Sc3CoC4/Si(001) stack | DFT-r2SCAN | interface energy 0.34 J/m²
ErSb on Si(110) | DFT-r2SCAN | interface energy 1.07 J/m²
NbCr2/AlGaN2(000-1) stack | DFT-r2SCAN | interface energy 1.33 J/m²
TiNi3 on AlN(10-10) | DFT-r2SCAN | interface energy 2.31 J/m²
Mo3Si/BAs(001) stack | DFT-r2SCAN | interface energy 1.95 J/m²
TaSi2/4H-SiC(0001) stack | DFT-r2SCAN | interface energy 2.59 J/m²
CoAl/3C-SiC(001) stack | DFT-r2SCAN | interface energy 2.19 J/m²
RuO2/GaAs(110) stack | DFT-r2SCAN | interface energy -2.04 J/m²
Cu/6H-SiC(000-1) stack | DFT-r2SCAN | interface energy 1.84 J/m²
Ta2Se/AlSb(110) stack | DFT-r2SCAN | interface energy 0.09 J/m²
LaNi3 on InP(001) | DFT-r2SCAN | interface energy -1.45 J/m²
PtSi/Si(110) stack, with interfacial Hf | DFT-r2SCAN | interface energy 0.39 J/m²
TiS/AlN(000-1) stack | DFT-r2SCAN | interface energy 1.29 J/m²
LaCu2/6H-SiC(0001) stack | DFT-r2SCAN | interface energy 1.27 J/m²
PtBi/4H-SiC(000-1) stack | DFT-r2SCAN | interface energy 0.76 J/m²
K/6H-SiC(0001) stack | DFT-r2SCAN | interface energy 2.16 J/m²